An interstitial Mn atom (Mn_i) in 3C-silicon carbide (F-43m, #216) was studied in r2SCAN, where its Bader charge of the Mn atom in charge state +2 equals 0.87 e and its Bader charge of the Mn atom in charge state +1 equals 0.02 e. Mn on In's site in zinc-blende InP (F-43m) was studied in r2SCAN+rVV10, where its Bader charge of the Mn atom in charge state 0 equals 1.04 e and its Bader charge of the Mn atom in charge state -1 equals 1.02 e. A top Mn atom (originally bonded to 5 O) carrying 1 acac (the surface has 1 H on its O atoms) on MnO (100) surface, no adsorbates (A = 1.35 nm² per surface cell) was studied in r2SCAN+rVV10, where its net Bader charge on the Mn atom equals 1.49 e, its total ligand charge from Bader analysis equals -0.85 e, its outward displacement of the Mn atom equals 0.11 angstrom, its shortest bond distance from the Mn atom to the surface equals 2.12 angstrom and its number of surface bonds retained by the Mn atom equals 4. Interstitial Mn in ZnInGaO4 (R3m) was studied in r2SCAN (remark: the guest may have taken a host atom's site; this charge state isn't settled), where its Bader charge of the Mn atom in charge state +5 equals 2.01 e.